Computed values

According to DD-RSH-CAM, Zn-site Pt in cubic ZnSe has a distance between Pt and its nearest neighbor Se in the -2 charge state of 2.38 Å and a displacement of Pt from the lattice site in charge state -2 of 1.19 Å.